First-principles data

polar orthorhombic (Pca21) ZrO2 with Sn on 3.12% of the cation sites, stress-free, one quasi-random Zr31SnO64 cell, single domain, axis 1 the long one and 3 along the polarization as counted from fluorite by GGA-PBEsol (remark: not checked against measurements) -> piezoelectric strain coefficient d33 -2.8 pm/V, piezoelectric strain coefficient d31 -3.3 pm/V, piezoelectric strain coefficient d32 -2.9 pm/V, piezoelectric strain coefficient d15 -3.7 pm/V, piezoelectric strain coefficient d24 8.9 pm/V, d33,f (clamped film, along c) -4.73 pm/V
GaN (wurtzite), Zn content 16.7% and Ti content 16.7% of cation sites, stress-free, one quasi-random Ga32Zn8Ti8N48 cell, single domain by r2SCAN+rVV10 (remark: this method missed its lab check) -> piezoelectric strain coefficient d33 4.5 pm/V, piezoelectric strain coefficient d31 -2.1 pm/V, piezoelectric strain coefficient d15 -2.9 pm/V, d33,f (clamped film, along c) 3.03 pm/V
polar orthorhombic HfO2 (space group Pca2_1) with compensating V_O on 3.12% of O sites and Sr on 6.25% of cation sites, the dopants filling adjacent cation planes normal to the b axis in turn, stress-free, Hf30Sr2O62 cell, single domain, axis 1 the long one and 3 along the polarization as counted from fluorite by DFT-LDA (remark: not checked against measurements) -> piezoelectric strain coefficient d33 -1.7 pm/V, piezoelectric strain coefficient d31 -2.0 pm/V, piezoelectric strain coefficient d32 -2.0 pm/V, piezoelectric strain coefficient d15 -3.2 pm/V, piezoelectric strain coefficient d24 6.1 pm/V, d33,f (clamped film, along c) -2.99 pm/V
HfO2:Sc (Pca2₁, 18.8% cation-site substitution, 4.69% of O sites vacant for charge balance), stress-free, one quasi-random Hf26Sc6O61 cell, single domain, axis 1 the long one and 3 along the polarization as counted from fluorite by HSE (remark: not checked against measurements; the polar phase is strongly distorted; a more distorted form of the stress-free polar phase is lower; functionals disagree widely) -> piezoelectric strain coefficient d33 1.5 pm/V, d33,f (clamped film, along c) 0.60 pm/V
wurtzite AlN with Er on 8.33% of the cation sites, stress-free, one quasi-random Al44Er4N48 cell, single domain by r2SCAN+rVV10 (remark: this method missed its lab check) -> piezoelectric strain coefficient d33 7.2 pm/V, piezoelectric strain coefficient d31 -3.0 pm/V, piezoelectric strain coefficient d15 -2.9 pm/V, d33,f (clamped film, along c) 5.12 pm/V
Al0.75Sc0.25N (wurtzite), Zn content 4.17% and Hf content 4.17% of cation sites, stress-free, one quasi-random Al32Sc12Hf2Zn2N48 cell, single domain by r2SCAN+rVV10 (remark: this method missed its lab check) -> piezoelectric strain coefficient d33 17.5 pm/V, piezoelectric strain coefficient d31 -6.5 pm/V, piezoelectric strain coefficient d15 -2.9 pm/V, d33,f (clamped film, along c) 10.10 pm/V
GaN (wurtzite), Zn content 8.33% and Sn content 8.33% of cation sites, stress-free, one quasi-random Ga40Zn4Sn4N48 cell, single domain by DFT-LDA (remark: the same calculation in r2SCAN+rVV10 missed its lab check) -> piezoelectric strain coefficient d33 3.5 pm/V, piezoelectric strain coefficient d31 -1.8 pm/V, piezoelectric strain coefficient d15 -4.0 pm/V, d33,f (clamped film, along c) 2.55 pm/V
wurtzite Al0.75Sc0.25N with 4.17% La on the cation sublattice, stress-free, one quasi-random Al34Sc12La2N48 cell, single domain by DFT-LDA (remark: the same calculation in r2SCAN+rVV10 missed its lab check) -> piezoelectric strain coefficient d33 17.0 pm/V, piezoelectric strain coefficient d31 -6.6 pm/V, piezoelectric strain coefficient d15 -4.5 pm/V, d33,f (clamped film, along c) 9.75 pm/V
HfO2:Mg (Pca2₁, 3.12% cation-site substitution, 1.56% of O sites vacant for charge balance), stress-free, one quasi-random Hf31MgO63 cell, single domain, axis 1 the long one and 3 along the polarization as counted from fluorite by DFT-LDA (remark: not checked against measurements) -> piezoelectric strain coefficient d33 -2.2 pm/V, piezoelectric strain coefficient d31 -1.2 pm/V, piezoelectric strain coefficient d32 -2.0 pm/V, piezoelectric strain coefficient d15 -1.7 pm/V, piezoelectric strain coefficient d24 7.7 pm/V, d33,f (clamped film, along c) -3.32 pm/V
wurtzite ZnO with 41.7% Mg on the cation sublattice, stress-free, one quasi-random Zn28Mg20O48 cell, single domain by r2SCAN+rVV10 (remark: this method missed its lab check) -> piezoelectric strain coefficient d33 16.4 pm/V, piezoelectric strain coefficient d31 -7.4 pm/V, piezoelectric strain coefficient d15 -10.7 pm/V, d33,f (clamped film, along c) 7.90 pm/V
polar orthorhombic (space group No. 29) ZrO2 co-substituted with Al (3.12% of cation sites) and Y (3.12% of cation sites) plus compensating O-site vacancies (1.56% of O sites), stress-free, one quasi-random Zr30AlYO63 cell, single domain, axis 1 the long one and 3 along the polarization as counted from fluorite by r2SCAN+rVV10 (remark: not checked against measurements) -> piezoelectric strain coefficient d33 -2.6 pm/V, piezoelectric strain coefficient d31 -3.1 pm/V, piezoelectric strain coefficient d32 -2.8 pm/V, piezoelectric strain coefficient d15 -2.7 pm/V, piezoelectric strain coefficient d24 10.3 pm/V, d33,f (clamped film, along c) -4.40 pm/V
w-Al0.67Sc0.33N with 18.8% Ge and 6.25% compensating vacancies on the cation sublattice, stress-free, one quasi-random Al20Sc16Ge9N48 cell, single domain by DFT-LDA (remark: the same calculation in r2SCAN+rVV10 missed its lab check) -> piezoelectric strain coefficient d33 25.3 pm/V, piezoelectric strain coefficient d31 -8.8 pm/V, piezoelectric strain coefficient d15 -2.7 pm/V, d33,f (clamped film, along c) 14.30 pm/V
La,F-codoped polar orthorhombic ZrO2 (Pca2₁) with La on 12.5% of cation sites and F on 6.25% of anion sites, stress-free, one quasi-random Zr28La4O60F4 cell, single domain, axis 1 the long one and 3 along the polarization as counted from fluorite by r²SCAN (remark: not checked against measurements) -> piezoelectric strain coefficient d33 -1.4 pm/V, piezoelectric strain coefficient d31 -5.6 pm/V, piezoelectric strain coefficient d32 -1.8 pm/V, piezoelectric strain coefficient d15 -4.5 pm/V, piezoelectric strain coefficient d24 8.2 pm/V, d33,f (clamped film, along c) -3.68 pm/V
GaN (wurtzite), Mg content 25% and W content 8.33% of cation sites, stress-free, one quasi-random Ga32Mg12W4N48 cell, single domain by r²SCAN (remark: the same calculation in r2SCAN+rVV10 missed its lab check) -> piezoelectric strain coefficient d33 4.7 pm/V, piezoelectric strain coefficient d31 -2.0 pm/V, piezoelectric strain coefficient d15 -3.0 pm/V, d33,f (clamped film, along c) 3.43 pm/V
wurtzite Al0.67Sc0.33N with B on 8.33% of the cation sites, stress-free, one quasi-random Al28Sc16B4N48 cell, single domain by HSE (remark: the same calculation in r2SCAN+rVV10 missed its lab check) -> piezoelectric strain coefficient d33 20.6 pm/V, piezoelectric strain coefficient d31 -7.3 pm/V, piezoelectric strain coefficient d15 -2.4 pm/V, d33,f (clamped film, along c) 11.23 pm/V
Al0.67Sc0.33N (wurtzite), Mg content 8.33% and Ti content 8.33% of cation sites, stress-free, one quasi-random Al24Sc16Ti4Mg4N48 cell, single domain by GGA-PBEsol (remark: the same calculation in r2SCAN+rVV10 missed its lab check; uncertain, as one strain is very soft; functionals disagree widely) -> piezoelectric strain coefficient d33 416.5 pm/V
polar orthorhombic HfO2 (space group 29) with a cation-site Sn fraction of 25%, stress-free, one quasi-random Hf24Sn8O64 cell, single domain, axis 1 the long one and 3 along the polarization as counted from fluorite by r2SCAN+rVV10 (remark: not checked against measurements) -> piezoelectric strain coefficient d33 -8.2 pm/V, piezoelectric strain coefficient d31 -27.8 pm/V, piezoelectric strain coefficient d32 0.8 pm/V, piezoelectric strain coefficient d15 -12.7 pm/V, piezoelectric strain coefficient d24 1.6 pm/V, d33,f (clamped film, along c) -8.18 pm/V
Hf0.5Zr0.5O2:Gd (Pca2₁, 6.25% cation-site substitution, 1.56% of O sites vacant for charge balance), stress-free, one quasi-random Hf15Zr15Gd2O63 cell, single domain, axis 1 the long one and 3 along the polarization as counted from fluorite by HSE (remark: not checked against measurements) -> piezoelectric strain coefficient d33 -1.7 pm/V, piezoelectric strain coefficient d31 -3.5 pm/V, piezoelectric strain coefficient d32 -2.2 pm/V, piezoelectric strain coefficient d15 -3.8 pm/V, piezoelectric strain coefficient d24 6.4 pm/V, d33,f (clamped film, along c) -3.31 pm/V
polar orthorhombic (space group No. 29) HfO2 with Ce on 12.5% of cation sites, the dopants arranged to fill adjacent cation planes normal to c in turn, stress-free, Hf28Ce4O64 cell, single domain, axis 1 the long one and 3 along the polarization as counted from fluorite by HSE (remark: not checked against measurements) -> piezoelectric strain coefficient d33 -1.7 pm/V, piezoelectric strain coefficient d31 -3.9 pm/V, piezoelectric strain coefficient d32 -1.8 pm/V, piezoelectric strain coefficient d15 -3.2 pm/V, piezoelectric strain coefficient d24 5.5 pm/V, d33,f (clamped film, along c) -3.35 pm/V
Mg,W-codoped polar orthorhombic ZrO2 (Pca2₁) with 3.12% Mg and 3.12% W on the cation sites, stress-free, one quasi-random Zr30MgWO64 cell, single domain, axis 1 the long one and 3 along the polarization as counted from fluorite by DFT-LDA (remark: not checked against measurements) -> piezoelectric strain coefficient d33 -3.5 pm/V, piezoelectric strain coefficient d31 -1.6 pm/V, piezoelectric strain coefficient d32 -2.7 pm/V, piezoelectric strain coefficient d15 -2.4 pm/V, piezoelectric strain coefficient d24 9.3 pm/V, d33,f (clamped film, along c) -4.92 pm/V
polar orthorhombic (Pca21) ZrO2 with Sm on 6.25% of the cation sites and compensating vacancies on 1.56% of the O sites, stress-free, one quasi-random Zr30Sm2O63 cell, single domain, axis 1 the long one and 3 along the polarization as counted from fluorite by HSE (remark: not checked against measurements) -> piezoelectric strain coefficient d33 -1.7 pm/V, piezoelectric strain coefficient d31 -3.8 pm/V, piezoelectric strain coefficient d32 -2.7 pm/V, piezoelectric strain coefficient d15 -4.4 pm/V, piezoelectric strain coefficient d24 7.4 pm/V, d33,f (clamped film, along c) -3.62 pm/V
ZnO (wurtzite), Na content 8.33% and Ga content 8.33% of cation sites, stress-free, one quasi-random Zn40Na4Ga4O48 cell, single domain by GGA-PBEsol (remark: the same calculation in r2SCAN+rVV10 missed its lab check; the gap is narrow, which makes responses unsure) -> piezoelectric strain coefficient d33 13.8 pm/V, piezoelectric strain coefficient d31 -6.4 pm/V, piezoelectric strain coefficient d15 -13.2 pm/V, d33,f (clamped film, along c) 6.97 pm/V
La,Ta-codoped polar orthorhombic ZrO2 (Pca2₁) with 12.5% La and 12.5% Ta on the cation sites, stress-free, one quasi-random Zr24La4Ta4O64 cell, single domain, axis 1 the long one and 3 along the polarization as counted from fluorite by GGA-PBEsol (remark: not checked against measurements; the polar phase is strongly distorted; uncertain, as one strain is very soft; functionals disagree widely) -> piezoelectric strain coefficient d33 -26.3 pm/V
Si,Sn-codoped polar orthorhombic HfO2 (Pca2₁) with 3.12% Si and 3.12% Sn on the cation sites, stress-free, one quasi-random Hf30SiSnO64 cell, single domain, axis 1 the long one and 3 along the polarization as counted from fluorite by DFT-LDA (remark: not checked against measurements) -> piezoelectric strain coefficient d33 -2.5 pm/V, piezoelectric strain coefficient d31 -3.9 pm/V, piezoelectric strain coefficient d32 -1.8 pm/V, piezoelectric strain coefficient d15 -4.1 pm/V, piezoelectric strain coefficient d24 8.1 pm/V, d33,f (clamped film, along c) -4.24 pm/V
Lu,Nb-codoped polar orthorhombic Hf0.5Zr0.5O2 (Pca2₁) with 12.5% Lu and 12.5% Nb on the cation sites, stress-free, one quasi-random Hf12Zr12Lu4Nb4O64 cell, single domain, axis 1 the long one and 3 along the polarization as counted from fluorite by r2SCAN+rVV10 (remark: not checked against measurements) -> piezoelectric strain coefficient d33 -2.4 pm/V, piezoelectric strain coefficient d31 -4.1 pm/V, piezoelectric strain coefficient d32 -2.5 pm/V, piezoelectric strain coefficient d15 -3.5 pm/V, piezoelectric strain coefficient d24 8.6 pm/V, d33,f (clamped film, along c) -4.38 pm/V
w-Al0.75Sc0.25N with 18.8% Si and 6.25% compensating vacancies on the cation sublattice, stress-free, one quasi-random Al24Sc12Si9N48 cell, single domain by HSE (remark: the same calculation in r2SCAN+rVV10 missed its lab check) -> piezoelectric strain coefficient d33 20.7 pm/V, piezoelectric strain coefficient d31 -6.5 pm/V, piezoelectric strain coefficient d15 -1.7 pm/V, d33,f (clamped film, along c) 13.47 pm/V
w-Al0.67Sc0.33N with 6.25% Ti and 2.08% compensating vacancies on the cation sublattice, stress-free, one quasi-random Al28Sc16Ti3N48 cell, single domain by GGA-PBEsol (remark: the same calculation in r2SCAN+rVV10 missed its lab check) -> piezoelectric strain coefficient d33 65.2 pm/V, piezoelectric strain coefficient d31 -21.5 pm/V, piezoelectric strain coefficient d15 -1.2 pm/V, d33,f (clamped film, along c) 24.68 pm/V
wurtzite Al0.67Sc0.33N with Zn on 2.08% of the cation sites and O on 2.08% of the anion sites, stress-free, one quasi-random Al31Sc16ZnN47O cell, single domain by r2SCAN+rVV10 (remark: this method missed its lab check) -> piezoelectric strain coefficient d33 27.3 pm/V, piezoelectric strain coefficient d31 -9.6 pm/V, piezoelectric strain coefficient d15 -2.6 pm/V, d33,f (clamped film, along c) 14.21 pm/V
wurtzite Al0.75Sc0.25N with 8.33% La on the cation sublattice, stress-free, one quasi-random Al32Sc12La4N48 cell, single domain by HSE (remark: the same calculation in r2SCAN+rVV10 missed its lab check) -> piezoelectric strain coefficient d33 16.3 pm/V, piezoelectric strain coefficient d31 -6.2 pm/V, piezoelectric strain coefficient d15 -4.9 pm/V, d33,f (clamped film, along c) 9.95 pm/V
w-AlN with 12.5% Hf and 4.17% compensating vacancies on the cation sublattice, stress-free, one quasi-random Al40Hf6N48 cell, single domain by DFT-LDA (remark: the same calculation in r2SCAN+rVV10 missed its lab check) -> piezoelectric strain coefficient d33 16.1 pm/V, piezoelectric strain coefficient d31 -5.4 pm/V, piezoelectric strain coefficient d15 -2.7 pm/V, d33,f (clamped film, along c) 10.93 pm/V
AlN (wurtzite), Li content 8.33% and Hf content 16.7% of cation sites, stress-free, one quasi-random Al36Hf8Li4N48 cell, single domain by r2SCAN+rVV10 (remark: this method missed its lab check) -> piezoelectric strain coefficient d33 16.1 pm/V, piezoelectric strain coefficient d31 -5.8 pm/V, piezoelectric strain coefficient d15 -3.9 pm/V, d33,f (clamped film, along c) 10.17 pm/V
wurtzite AlN with Mg on 12.5% of the cation sites and Sn on 12.5% of the cation sites, stress-free, one quasi-random Al36Mg6Sn6N48 cell, single domain by r2SCAN+rVV10 (remark: this method missed its lab check) -> piezoelectric strain coefficient d33 7.0 pm/V, piezoelectric strain coefficient d31 -2.9 pm/V, piezoelectric strain coefficient d15 -3.5 pm/V, d33,f (clamped film, along c) 5.14 pm/V